{"formula": "amorphous oxide of In and Zn in the atomic ratio 2:1", "case": "In atom (bonded to 6 O; 3.61 Å from the defect) at an O vacancy (charge +2; the missing O was bonded to 3 In; nearest metals In at 2.3 Å, In at 2.7 Å, In at 2.8 Å, Zn at 2.9 Å and Zn at 3.0 Å)", "xc": "r²SCAN", "remark": "not checked against measurements; a learned potential made the glass; includes a lasting rearrangement of the glass; without the cell's charged background, about 0.2 eV higher per unit of positive charge; with the core hole its sign may differ", "initial-state indium 1s core-electron binding energy minus its mean value in the film without defects [eV]": -0.09, "initial-state contribution to the In 1s binding energy shift, referenced to the same atom with no defect present [eV]": 0.18}